compound	space group	theory	remark	bulk over shear modulus	longitudinal sound speed [km/s]	transverse sound speed [km/s]	mean sound speed [km/s]	Debye temperature [K]	minimum lattice thermal conductivity [W/(m K)]
rhombohedral BiMg2SbO6	R3, No. 146	r2SCAN	-	1.97	5.90	3.24	3.62	469	1.3
orthorhombic LaY2Ir2PtZn3	Amm2, No. 38	r2SCAN	metallic, and in good metals electrons carry most of the heat	2.93	3.95	1.91	2.15	237	0.59
La2RuSi	Amm2	r2SCAN	metallic, and in good metals electrons carry most of the heat	3.55	3.51	1.59	1.79	182	0.43
hexagonal YHf3N4	P6_3/mmc, No. 194	r2SCAN	metallic, and in good metals electrons carry most of the heat	1.49	6.31	3.76	4.16	538	1.5